r²SCAN predicts that H_i in an a-HfO2 stack with TiN(001) electrodes on both sides (in the electrode, 3.2 Å from interface 1, 8.6×10¹³ cm⁻²) (remark: one site in one model) has a shortest bond length of the H atom, to Ti of 1.77 Å and a hydrogen Bader charge of -0.39 e.